[r2SCAN] AgAuSn6 (space group R-3), 119Sn Mössbauer spectrum: tin isomer shift referenced to SnO2 or CaSnO3 = 2.60 mm/s, quadrupole splitting ΔEQ of Sn = 0.49 mm/s, Vzz at the Sn nucleus = -5.87 ×10²¹ V/m², Sn quadrupolar asymmetry parameter ηQ = 0.13
[r2SCAN] PdCuSn4 (space group No. 140), 119Sn Mössbauer spectrum: tin isomer shift referenced to SnO2 or CaSnO3 = 2.43 mm/s, quadrupole splitting ΔEQ of Sn = 0.25 mm/s, Vzz at the Sn nucleus = -2.68 ×10²¹ V/m², Sn quadrupolar asymmetry parameter ηQ = 0.93
[r2SCAN] Ti3Ga2Sn (space group No. 65), 119Sn Mössbauer spectrum: tin isomer shift referenced to SnO2 or CaSnO3 = 1.64 mm/s, quadrupole splitting ΔEQ of Sn = 1.39 mm/s, Vzz at the Sn nucleus = -16.8 ×10²¹ V/m², Sn quadrupolar asymmetry parameter ηQ = 0.13
[r2SCAN] SrCuAgSn2 (space group I-4m2), 119Sn Mössbauer spectrum: tin isomer shift referenced to SnO2 or CaSnO3 = 1.91 mm/s, quadrupole splitting ΔEQ of Sn = -0.75 mm/s, Vzz at the Sn nucleus = 9.09 ×10²¹ V/m², Sn quadrupolar asymmetry parameter ηQ = 0.10
[r2SCAN+rVV10] BaBe2SnCl8 (space group R-3), 119Sn Mössbauer spectrum: tin isomer shift referenced to SnO2 or CaSnO3 = 4.41 mm/s, quadrupole splitting ΔEQ of Sn = 0.12 mm/s, Vzz at the Sn nucleus = -1.43 ×10²¹ V/m², Sn quadrupolar asymmetry parameter ηQ = 0.00
[r2SCAN+rVV10] AgInSnSe4 (space group No. 74), 119Sn Mössbauer spectrum: tin isomer shift referenced to SnO2 or CaSnO3 = 1.48 mm/s, quadrupole splitting ΔEQ of Sn = 0.30 mm/s, Vzz at the Sn nucleus = -3.53 ×10²¹ V/m², Sn quadrupolar asymmetry parameter ηQ = 0.42
[r2SCAN] Ca8AgSn2 (space group C2/m), 119Sn Mössbauer spectrum: tin isomer shift referenced to SnO2 or CaSnO3 = 1.84 mm/s, quadrupole splitting ΔEQ of Sn = 0.45 mm/s, Vzz at the Sn nucleus = 4.72 ×10²¹ V/m², Sn quadrupolar asymmetry parameter ηQ = 0.99
[r2SCAN+rVV10] SnAsSe3 (space group No. 186), 119Sn Mössbauer spectrum: tin isomer shift referenced to SnO2 or CaSnO3 = 2.59 mm/s, quadrupole splitting ΔEQ of Sn = 0.04 mm/s, Vzz at the Sn nucleus = -0.48 ×10²¹ V/m², Sn quadrupolar asymmetry parameter ηQ = 0.00
[r2SCAN+rVV10] CaAu2SnS4 (space group I222), 119Sn Mössbauer spectrum: tin isomer shift referenced to SnO2 or CaSnO3 = 1.46 mm/s, quadrupole splitting ΔEQ of Sn = 0.34 mm/s, Vzz at the Sn nucleus = -3.95 ×10²¹ V/m², Sn quadrupolar asymmetry parameter ηQ = 0.57
[r2SCAN] Ni2AuSn (space group Pmmn), 119Sn Mössbauer spectrum: tin isomer shift referenced to SnO2 or CaSnO3 = 1.42 mm/s, quadrupole splitting ΔEQ of Sn = -0.12 mm/s, Vzz at the Sn nucleus = 1.37 ×10²¹ V/m², Sn quadrupolar asymmetry parameter ηQ = 0.40
[r2SCAN] Th3Ni3Sn4 (space group No. 220), 119Sn Mössbauer spectrum: tin isomer shift referenced to SnO2 or CaSnO3 = 1.87 mm/s, quadrupole splitting ΔEQ of Sn = -0.41 mm/s, Vzz at the Sn nucleus = 4.99 ×10²¹ V/m², Sn quadrupolar asymmetry parameter ηQ = 0.00
[r2SCAN] LaScNi2Sn2 (space group No. 164), 119Sn Mössbauer spectrum: tin isomer shift referenced to SnO2 or CaSnO3 = 1.68 mm/s, quadrupole splitting ΔEQ of Sn = -0.85 mm/s, Vzz at the Sn nucleus = 10.2 ×10²¹ V/m², Sn quadrupolar asymmetry parameter ηQ = 0.00
[r2SCAN+rVV10] Cs2CdSnCl6 (space group Fm-3m), 119Sn Mössbauer spectrum: tin isomer shift referenced to SnO2 or CaSnO3 = 4.29 mm/s, quadrupole splitting ΔEQ of Sn = 0.00 mm/s
[r2SCAN] PtSnSb (space group No. 10), 119Sn Mössbauer spectrum: tin isomer shift referenced to SnO2 or CaSnO3 = 2.18 mm/s, quadrupole splitting ΔEQ of Sn = 0.71 mm/s, Vzz at the Sn nucleus = -8.60 ×10²¹ V/m², Sn quadrupolar asymmetry parameter ηQ = 0.07
[r2SCAN] YRhSn (space group No. 62), 119Sn Mössbauer spectrum: tin isomer shift referenced to SnO2 or CaSnO3 = 1.64 mm/s, quadrupole splitting ΔEQ of Sn = -0.66 mm/s, Vzz at the Sn nucleus = 7.82 ×10²¹ V/m², Sn quadrupolar asymmetry parameter ηQ = 0.27
[r2SCAN+rVV10] NaMnSn2Cl8 (space group No. 10), 119Sn Mössbauer spectrum: tin isomer shift referenced to SnO2 or CaSnO3 = 3.75 mm/s, quadrupole splitting ΔEQ of Sn = -0.31 mm/s, Vzz at the Sn nucleus = 3.40 ×10²¹ V/m², Sn quadrupolar asymmetry parameter ηQ = 0.72
[r2SCAN] FrKSnO3 (space group No. 15), 119Sn Mössbauer spectrum: tin isomer shift referenced to SnO2 or CaSnO3 = 0.48 mm/s, quadrupole splitting ΔEQ of Sn = -0.85 mm/s, Vzz at the Sn nucleus = 9.12 ×10²¹ V/m², Sn quadrupolar asymmetry parameter ηQ = 0.89
[r2SCAN+rVV10] Sn(NH3)2F4 (space group No. 14), 119Sn Mössbauer spectrum: tin isomer shift referenced to SnO2 or CaSnO3 = -0.02 mm/s, quadrupole splitting ΔEQ of Sn = 0.70 mm/s, Vzz at the Sn nucleus = -7.92 ×10²¹ V/m², Sn quadrupolar asymmetry parameter ηQ = 0.63
[r2SCAN+rVV10] KSn2I6 (space group No. 12), 119Sn Mössbauer spectrum: tin isomer shift referenced to SnO2 or CaSnO3 = 3.08 mm/s, quadrupole splitting ΔEQ of Sn = 0.36 mm/s, Vzz at the Sn nucleus = -4.22 ×10²¹ V/m², Sn quadrupolar asymmetry parameter ηQ = 0.37
[r2SCAN+rVV10] SnGe3Te4 (space group Pmn21), 119Sn Mössbauer spectrum: tin isomer shift referenced to SnO2 or CaSnO3 = 3.36 mm/s, quadrupole splitting ΔEQ of Sn = 0.22 mm/s, Vzz at the Sn nucleus = -2.36 ×10²¹ V/m², Sn quadrupolar asymmetry parameter ηQ = 0.84
[r2SCAN] PdSnAs (space group No. 14), 119Sn Mössbauer spectrum: tin isomer shift referenced to SnO2 or CaSnO3 = 2.22 mm/s, quadrupole splitting ΔEQ of Sn = 1.02 mm/s, Vzz at the Sn nucleus = 10.7 ×10²¹ V/m², Sn quadrupolar asymmetry parameter ηQ = 0.98
[r2SCAN] FeSnSbO6 (space group P42nm), 119Sn Mössbauer spectrum: tin isomer shift referenced to SnO2 or CaSnO3 = 0.06 mm/s, quadrupole splitting ΔEQ of Sn = -0.46 mm/s, Vzz at the Sn nucleus = 5.00 ×10²¹ V/m², Sn quadrupolar asymmetry parameter ηQ = 0.81
[r2SCAN] BaPdIn2Sn (space group No. 107), 119Sn Mössbauer spectrum: tin isomer shift referenced to SnO2 or CaSnO3 = 2.15 mm/s, quadrupole splitting ΔEQ of Sn = 0.11 mm/s, Vzz at the Sn nucleus = -1.29 ×10²¹ V/m², Sn quadrupolar asymmetry parameter ηQ = 0.00
[r2SCAN] ZnIn2Sn (space group No. 123), 119Sn Mössbauer spectrum: tin isomer shift referenced to SnO2 or CaSnO3 = 2.74 mm/s, quadrupole splitting ΔEQ of Sn = -0.43 mm/s, Vzz at the Sn nucleus = 5.13 ×10²¹ V/m², Sn quadrupolar asymmetry parameter ηQ = 0.00